[transition-state theory on optB88-vdW//r2SCAN+rVV10 (no better than guessing on published processes)] bare W(110) versus amorphous Si3N4 with 4.3 F and 4.3 NH per nm², initial uptake of tetrakis(dimethylamido)hafnium after the inhibitor aniline (100 Pa; a layer with a one-molecule gap in each cell wherever it stays), precursor at 10 Pa (remark: r2SCAN+rVV10 missed its lab check on sticking probabilities; first steps on ideal surfaces, not a film's selectivity; one patch of a glass that a learned potential made; the slab has a lower form; this approach missed its lab check on selectivity; uptake on W(110) may be too high): log10 of the uptake rate on W(110) over that on fluorinated Si3N4 (150 °C) = 0.3